{"formula": "NH3-facilitated water attack on cluster-modeled SiO2 (SiF3-OSiH3) with Si-O bond rupture in an aqueous medium", "case": "3 added explicit waters, c(etchant) = 1 mol/L, along the associative path", "xc": "LC-ωPBE-D3(BJ)/SMD//B3LYP-D4", "remark": "this method missed its lab check", "maximum Gibbs energy rise from the reactants or any minimum to a later transition state at 25 °C [kJ/mol]": 53.2, "log10(k_Eyring/s⁻¹) per bond at 25 °C with 1 mol/L etchant": 3.5}
{"formula": "aqueous Si-O hydrolysis of low-k OSG (cluster model Si(CH3)2(OH)-OSi(OH)3)", "case": "3 further explicit waters, in pure water, a second alternative to the lowest path found, associative path", "xc": "ωB97M-V/SMD//B3LYP-D4", "remark": "this method missed its lab check", "maximum Gibbs energy rise from the reactants or any minimum to a later transition state at 25 °C [kJ/mol]": 140.2}
{"formula": "the aqueous cleavage of the Si-O bond of Si(OH)F2-OSiH3 (a cluster model of SiO2) by F⁻", "case": "3 further explicit waters, etchant at 1 mol/L, associative path", "xc": "PBE0-D3(BJ)/SMD//B3LYP-D4", "remark": "this method missed its lab check", "maximum Gibbs energy rise from the reactants or any minimum to a later transition state at 25 °C [kJ/mol]": 67.2, "log10(k_Eyring/s⁻¹) per bond at 25 °C with 1 mol/L etchant": 1.0}
{"formula": "F⁻-induced Si–C bond scission in SiF3–CH3 (low-k SiCOH cluster model) in aqueous solution", "case": "2 extra explicit H2O, [etchant] = 1 M, associative alternative to the lowest pathway found", "xc": "ωB97M-V/SMD//B3LYP-D4", "remark": "this method missed its lab check; rough, as a constrained structure stands in for a saddle", "maximum Gibbs energy rise from the reactants or any minimum to a later transition state at 25 °C [kJ/mol]": 130.7}
{"formula": "the aqueous cleavage of the Ga-N bond of Ga(OH)2(H2O)-NHGa(OH)2(H2O) (a cluster model of GaN) by H2O2 (keeping its O-O bond)", "case": "3 further explicit waters, etchant at 1 mol/L, a path on which the metal first binds the new group", "xc": "PBE0-D3(BJ)/SMD//B3LYP-D4", "remark": "this method missed its lab check; the metal has fewer neighbors than in many solids, so may react far more easily than its film; the metal may hold too few waters; ωB97M-V's barriers on metals are below measured ones; forms with a further bridge, which can be much lower, were left out", "maximum Gibbs energy rise from the reactants or any minimum to a later transition state at 25 °C [kJ/mol]": 77.5, "log10(k_Eyring/s⁻¹) per bond at 25 °C with 1 mol/L etchant": -0.8}
{"formula": "Si–O bond cleavage in Si(OH)2F-OSiH3 (a cluster model of SiO2) by NH3 in aqueous solution", "case": "3 added explicit waters, c(etchant) = 1 mol/L, along the associative path", "xc": "r²SCAN-D4/SMD//B3LYP-D4", "remark": "this method missed its lab check", "maximum Gibbs energy rise from the reactants or any minimum to a later transition state at 25 °C [kJ/mol]": 83.3, "log10(k_Eyring/s⁻¹) per bond at 25 °C with 1 mol/L etchant": -1.8}
{"formula": "acetic acid attack in water that cleaves the Si–O bond of a Si(OH)2F-OSi(OH)3 cluster used to model SiO2", "case": "3 added explicit waters, c(etchant) = 1 mol/L, along the associative path", "xc": "LC-ωPBE-D3(BJ)/SMD//B3LYP-D4", "remark": "this method missed its lab check", "maximum Gibbs energy rise from the reactants or any minimum to a later transition state at 25 °C [kJ/mol]": 76.9, "log10(k_Eyring/s⁻¹) per bond at 25 °C with 1 mol/L etchant": -0.7}
{"formula": "the aqueous cleavage of the Si-N bond of Si(OH)3-NHBH2 (a cluster model of SiBN) by H3PO4", "case": "3 further explicit waters, etchant at 1 mol/L, direct path with no adduct", "xc": "LC-ωPBE-D3(BJ)/SMD//B3LYP-D4", "remark": "this method missed its lab check; ωB97M-V's Si-N barriers are far below those from measured etch rates", "maximum Gibbs energy rise from the reactants or any minimum to a later transition state at 25 °C [kJ/mol]": 102.7, "log10(k_Eyring/s⁻¹) per bond at 25 °C with 1 mol/L etchant": -5.2}
{"formula": "the aqueous cleavage of the Ti-O bond of Ti(OH)3-OTi(OH)3 (a cluster model of TiO2) by HF", "case": "3 further explicit waters, etchant at 1 mol/L, a path on which the metal first binds the new group", "xc": "ωB97M-V/C-PCM//B3LYP-D4", "remark": "this method missed its lab check; the metal has fewer neighbors than in many solids, so may react far more easily than its film; the metal may hold too few waters; ωB97M-V's barriers on metals are below measured ones; forms with a further bridge, which can be much lower, were left out", "maximum Gibbs energy rise from the reactants or any minimum to a later transition state at 25 °C [kJ/mol]": 59.4, "log10(k_Eyring/s⁻¹) per bond at 25 °C with 1 mol/L etchant": 2.4}
{"formula": "splitting of Si(OSiH3)2(OH)–CH3 (a cluster mimicking low-k organosilica) at the Si–C bond by HF under aqueous conditions", "case": "3 extra explicit H2O, [etchant] = 1 M, associative alternative to the lowest pathway found", "xc": "PBE0-D3(BJ)/SMD//B3LYP-D4", "remark": "this method missed its lab check", "maximum Gibbs energy rise from the reactants or any minimum to a later transition state at 25 °C [kJ/mol]": 172.5}
{"formula": "HF-mediated Si–N bond cleavage in the SiF3-NHSi(OH)3 cluster model of SiN_x in water", "case": "3 added explicit waters, c(etchant) = 1 mol/L, along the associative path", "xc": "ωB97M-V/SMD//B3LYP-D4", "remark": "this method missed its lab check; ωB97M-V's Si-N barriers are far below those from measured etch rates", "maximum Gibbs energy rise from the reactants or any minimum to a later transition state at 25 °C [kJ/mol]": 35.6, "log10(k_Eyring/s⁻¹) per bond at 25 °C with 1 mol/L etchant": 6.5}
{"formula": "Ge-Ge bond cleavage in Ge(GeH3)2(OH)-GeH3 (a cluster model of germanium) by OH⁻ in aqueous solution", "case": "3 added explicit waters, c(etchant) = 1 mol/L, along the associative path", "xc": "ωB97M-V/C-PCM//B3LYP-D4", "remark": "this method missed its lab check; ωB97M-V's barriers for Ge and SiGe are far above those from measured etch rates", "maximum Gibbs energy rise from the reactants or any minimum to a later transition state at 25 °C [kJ/mol]": 75.9, "log10(k_Eyring/s⁻¹) per bond at 25 °C with 1 mol/L etchant": -0.5}
{"formula": "the aqueous cleavage of the Si-C bond of Si(OH)F2-CH2SiH3 (a cluster model of SiC or SiCO) by HF2⁻", "case": "3 further explicit waters, etchant at 1 mol/L, associative path", "xc": "DLPNO-CCSD(T)/CBS//B3LYP-D4 plus ωB97M-V/SMD solvation", "remark": "this method missed its lab check; B3LYP-D4 and ωB97M-V disagree, so the saddle may be misplaced", "maximum Gibbs energy rise from the reactants or any minimum to a later transition state at 25 °C [kJ/mol]": 113.4, "log10(k_Eyring/s⁻¹) per bond at 25 °C with 1 mol/L etchant": -7.1}
{"formula": "oxidative attack of HOCl on the Ge–Si bond of the Ge(SiH3)(OH)2–SiH3 cluster model of SiGe in water", "case": "microsolvated by 3 additional H2O, c(etchant) = 1 mol/L, oxidation in multiple steps", "xc": "r²SCAN-D4/SMD//B3LYP-D4", "remark": "this method missed its lab check; ωB97M-V's barriers for Ge and SiGe are far above those from measured etch rates", "maximum Gibbs energy rise from the reactants or any minimum to a later transition state at 25 °C [kJ/mol]": 50.6, "log10(k_Eyring/s⁻¹) per bond at 25 °C with 1 mol/L etchant": 3.9}
{"formula": "the aqueous cleavage of the Si-O bond of Si(CH3)(OH)2-OSiH3 (a cluster model of a low-k organosilicate) by H3PO4 with H3O⁺", "case": "3 further explicit waters, etchant at 1 mol/L, its parts already together, an alternative to the lowest path found, direct path with no adduct", "xc": "r²SCAN-D4/SMD//B3LYP-D4", "remark": "this method missed its lab check", "maximum Gibbs energy rise from the reactants or any minimum to a later transition state at 25 °C [kJ/mol]": 64.4}
{"formula": "the aqueous cleavage of the Si-O bond of Si(OH)3-OZr(OH)3 (a cluster model of a silicate of Zr) by HF", "case": "3 further explicit waters, etchant at 1 mol/L, an alternative to the lowest path found, associative path", "xc": "ωB97M-V/SMD//B3LYP-D4", "remark": "this method missed its lab check; the metal has fewer neighbors than in many solids, so may react far more easily than its film; the metal may hold too few waters; forms with a further bridge, which can be much lower, were left out", "maximum Gibbs energy rise from the reactants or any minimum to a later transition state at 25 °C [kJ/mol]": 68.1}
{"formula": "HF-mediated Si–N bond cleavage in the SiF3-N(SiH3)2 cluster model of SiN_x in water", "case": "3 added explicit waters, c(etchant) = 1 mol/L, along the associative path", "xc": "DLPNO-CCSD(T)/CBS//B3LYP-D4 plus ωB97M-V/SMD solvation", "remark": "this method missed its lab check; ωB97M-V's Si-N barriers are far below those from measured etch rates", "maximum Gibbs energy rise from the reactants or any minimum to a later transition state at 25 °C [kJ/mol]": 46.1, "log10(k_Eyring/s⁻¹) per bond at 25 °C with 1 mol/L etchant": 4.7}
{"formula": "aqueous oxidation of the Ge-Si bond of GeH2-Si on an edge of a ten-atom cage cut from silicon and capped with H, as on a (100) face, with Si elsewhere (a cluster model of SiGe) by HO2⁻", "case": "microsolvated by 3 additional H2O, c(etchant) = 1 mol/L, oxidation in multiple steps", "xc": "r²SCAN-D4/SMD//B3LYP-D4", "remark": "this method missed its lab check; ωB97M-V's barriers for Ge and SiGe are far above those from measured etch rates", "maximum Gibbs energy rise from the reactants or any minimum to a later transition state at 25 °C [kJ/mol]": 35.4, "log10(k_Eyring/s⁻¹) per bond at 25 °C with 1 mol/L etchant": 6.6}
{"formula": "the aqueous cleavage of the Si-N bond of Si(NH2)3-NH2 (a cluster model of silicon nitride) by H2O2 (keeping its O-O bond)", "case": "3 further explicit waters, etchant at 1 mol/L, associative path", "xc": "LC-ωPBE-D3(BJ)/SMD//B3LYP-D4", "remark": "this method missed its lab check; ωB97M-V's Si-N barriers are far below those from measured etch rates", "maximum Gibbs energy rise from the reactants or any minimum to a later transition state at 25 °C [kJ/mol]": 50.7, "log10(k_Eyring/s⁻¹) per bond at 25 °C with 1 mol/L etchant": 3.9}
{"formula": "the aqueous cleavage of the Ga-N bond of [Ga(OH)3-NH2]⁻ (a cluster model of GaN in an alkali) by H3PO4", "case": "3 further explicit waters, etchant at 1 mol/L, a path on which the metal first binds the new group", "xc": "ωB97M-V/SMD//B3LYP-D4", "remark": "this method missed its lab check; the metal has fewer neighbors than in many solids, so may react far more easily than its film; the metal may hold too few waters; ωB97M-V's barriers on metals are below measured ones", "maximum Gibbs energy rise from the reactants or any minimum to a later transition state at 25 °C [kJ/mol]": 33.4, "log10(k_Eyring/s⁻¹) per bond at 25 °C with 1 mol/L etchant": 6.9}
{"formula": "aqueous cleavage of the Si-O bond of Si(OSi(OH)3)2(OH)-OSi(OH)3 (a cluster model of SiO2) by HF2⁻", "case": "3 extra explicit H2O, [etchant] = 1 M, associative alternative to the lowest pathway found", "xc": "PBE0-D3(BJ)/SMD//B3LYP-D4", "remark": "this method missed its lab check", "maximum Gibbs energy rise from the reactants or any minimum to a later transition state at 25 °C [kJ/mol]": 61.8}
{"formula": "the aqueous cleavage of the Ti-O bond of Ti(OH)3-OTi(OH)3 (a cluster model of TiO2) by HO2⁻ (keeping its O-O bond)", "case": "3 further explicit waters, etchant at 1 mol/L, a path on which the metal first binds the new group", "xc": "ωB97M-V/C-PCM//B3LYP-D4", "remark": "this method missed its lab check; the metal has fewer neighbors than in many solids, so may react far more easily than its film; the metal may hold too few waters; ωB97M-V's barriers on metals are below measured ones; forms with a further bridge, which can be much lower, were left out", "maximum Gibbs energy rise from the reactants or any minimum to a later transition state at 25 °C [kJ/mol]": 50.6, "log10(k_Eyring/s⁻¹) per bond at 25 °C with 1 mol/L etchant": 3.9}
{"formula": "the aqueous oxidation of the Si-Si bond of SiH(OH)-SiH2 in the ring SiH(OH)(SiH2)4 (a cluster model of amorphous silicon) by peracetic acid", "case": "3 further explicit waters, etchant at 1 mol/L, multistep oxidation", "xc": "r²SCAN-D4/SMD//B3LYP-D4", "remark": "this method missed its lab check", "maximum Gibbs energy rise from the reactants or any minimum to a later transition state at 25 °C [kJ/mol]": 68.7, "log10(k_Eyring/s⁻¹) per bond at 25 °C with 1 mol/L etchant": 0.8}
{"formula": "the aqueous cleavage of the Ti-N bond of Ti(OH)3-NHTi(OH)3 (a cluster model of the oxidised surface of a nitride of Ti) by water", "case": "3 further explicit waters, in pure water, hydrolysis", "xc": "PBE0-D3(BJ)/SMD//B3LYP-D4", "remark": "this method missed its lab check; the metal has fewer neighbors than in many solids, so may react far more easily than its film; the metal may hold too few waters; ωB97M-V's barriers on metals are below measured ones; forms with a further bridge, which can be much lower, were left out", "maximum Gibbs energy rise from the reactants or any minimum to a later transition state at 25 °C [kJ/mol]": 17.8, "log10 k (Eyring, per bond, k in s⁻¹, 25 °C, pure water)": 9.7}